First-principles data

Q: What does WC give for Sn2CoCu3Ag2 [Pm] (pressure: 2 GPa)?
A: The near-Fermi-level density of states (DOS, window half-width ≈ 0.2 eV) is 0.512 states/eV per atom.

Task: estimate the DFT (PBEsol) result for niobium monoselenide (NbSe) [P4/nmm].
Answer: near-Fermi-level density of states (DOS, window half-width ≈ 0.2 eV) 0.849 states/eV per atom

Q: What does HSE06 hybrid DFT give for AlRh2Ta [P4/mmm] (uniaxially strained by -1% along [110])?
A: The theoretical band-gap energy is 0.00 eV.

Q: What does PET-OMat-S (machine-learned potential) give for Zn5MgS4Te2 [R3]?
A: The lowest optical-branch frequency at the BZ center (negative for an imaginary mode) is 54.94 cm-1.

Task: estimate the r2SCAN meta-GGA result for CoZrSi [Pnma].
Answer: cell length a 6.454 Å, cell length b 3.845 Å, c-axis lattice parameter 7.074 Å, theoretical density 6.744 g/cm^3, mean NN distance 2.454 Å and shortest Co nearest-neighbour distance 2.324 Å

When BiF3 (cubic, Fm-3m) is measured, the refractive index is 1.74 (at 589 nm).
Q: What does HSE06+BSE give for BiF3 [P63/mmc]?
A: The Eb^exc of the direct-exciton ground state is 0.787 eV, the energy of the first bright exciton is 6.010 eV, the onset of the high-absorption region (α ≥ 10/μm) is 5.779 eV, the reflectance at 589 nm is 12.39 % and the index of refraction at 589 nm is 2.086.

Q: What does MGGAC give for Br [Immm]?
A: The near-Fermi-level density of states (DOS, window half-width ≈ 0.2 eV) is 0.423 states/eV per atom and the average band velocity magnitude at EF is 10.41 10⁵ m/s.

Q: What does optPBE-vdW give for AlInSe2 [P4/mmm] (at the lattice parameters of InSbSe2)?
A: The near-Fermi-level density of states (DOS, window half-width ≈ 0.2 eV) is 0.566 states/eV per atom and the average band velocity magnitude at EF is 6.747 10⁵ m/s.

Task: estimate the r2SCAN meta-GGA result for InNi4La2Si3 [P-4m2] (uniaxially strained by -1.5% along [100]).
Answer: average volume per atom 17.0 Å³ per atom

Q: What does r2SCAN meta-GGA give for Bi2Zn2KCs [P-3m1]?
A: The G_Hill is 14.71 GPa, the modulus of elasticity (Hill average) is 36.08 GPa, the elastic stiffness constant C11 is 59.01 GPa, the elastic stiffness constant C12 is 21.45 GPa, the elastic stiffness constant C13 is 6.38 GPa and the elastic stiffness constant C33 is 29.23 GPa.

Q: What does HSE06+D3 give for C10H6Tl2F4N4 [C2/m]?
A: The average volume per atom is 13.1 Å³ per atom.

Experimentally, Kr (solid, Fm-3m) at ambient pressure has a band gap of 11.61 eV.
Q: What does r2SCAN meta-GGA give for krypton (Kr) [Fm-3m] (pressure: 6 GPa)?
A: The theoretical band-gap energy is 8.52 eV.